Simulation summary

La-doped wurtzite AlN with La on 33.3% of cation sites ((0001) epitaxial film, -2% biaxial strain, alloy modeled by one Al32La16N48 SQS) was studied in DFT-LDA (remark: not checked against measurements), where its open-circuit LA velocity along c, vL^D equals 7.10 km s⁻¹.
Within r2SCAN+rVV10, Zn0.67Mg0.33O (wurtzite), Sn content 4.17% of cation sites, compensating cation vacancies 4.17% of cation sites (0 GPa, Zn28Mg16Sn2O48 quasirandom supercell, single configuration) (remark: not checked against measurements) is found to have an open-circuit LA velocity along c, vL^D of 5.79 km s⁻¹.
Within DFT (r2SCAN), wurtzite AlN with Y on 16.7% of the cation sites, with the dopants filling adjacent basal planes in turn (stress-free, Al40Y8N48 cell) is found to have an open-circuit LA velocity along c, vL^D of 9.42 km s⁻¹.
(Mg, Zr)-codoped w-AlN with Mg on 12.5% and Zr on 12.5% of cation sites (0 GPa, Al36Mg6Zr6N48 quasirandom supercell, single configuration) was studied in DFT (PBEsol), where its open-circuit LA velocity along c, vL^D equals 8.79 km s⁻¹.
wurtzite Al0.67Sc0.33N with Ca on 4.17% of the cation sites and O on 4.17% of the anion sites (stress-free, one quasi-random Al30Sc16Ca2N46O2 cell) was studied in DFT (PBEsol), where its open-circuit LA velocity along c, vL^D equals 8.24 km s⁻¹.
Within r2SCAN+rVV10, (Zn, Si)-codoped w-AlN with Zn on 16.7% and Si on 16.7% of cation sites ((0001) epitaxial film, +1% biaxial strain, alloy modeled by one Al32Zn8Si8N48 SQS) (remark: not checked against measurements) is found to have an open-circuit LA velocity along c, vL^D of 10.13 km s⁻¹.
Within DFT (r2SCAN), Zn-doped wurtzite BeO with Zn on 4.17% of cation sites (0 GPa, Be46Zn2O48 quasirandom supercell, single configuration) (remark: not checked against measurements) is found to have an open-circuit LA velocity along c, vL^D of 12.15 km s⁻¹.
Within r2SCAN+rVV10, (Ca, Hf)-codoped w-Al0.75Sc0.25N with Ca on 4.17% and Hf on 4.17% of cation sites (0 GPa, Al32Sc12Hf2Ca2N48 quasirandom supercell, single configuration) is found to have an open-circuit LA velocity along c, vL^D of 8.56 km s⁻¹.
wurtzite Al0.75Sc0.25N with Zn on 8.33% of the cation sites and Hf on 8.33% of the cation sites (stress-free, one quasi-random Al28Sc12Hf4Zn4N48 cell) was studied in hybrid DFT (HSE06), where its open-circuit LA velocity along c, vL^D equals 7.73 km s⁻¹.
(In, Y)-codoped w-AlN with In on 4.17% and Y on 4.17% of cation sites (0 GPa, Al44In2Y2N48 quasirandom supercell, single configuration) was studied in DFT (PBEsol), where its open-circuit LA velocity along c, vL^D equals 9.88 km s⁻¹.
wurtzite AlN with 4.17% Zn on the cation sublattice and 4.17% O on the anion sublattice (0 GPa, Al46Zn2N46O2 quasirandom supercell, single configuration) was studied in DFT-LDA, where its open-circuit LA velocity along c, vL^D equals 10.70 km s⁻¹.
Y-doped wurtzite AlN with Y on 25% of cation sites (0 GPa, Al36Y12N48 quasirandom supercell, single configuration) was studied in r2SCAN+rVV10, where its open-circuit LA velocity along c, vL^D equals 8.69 km s⁻¹.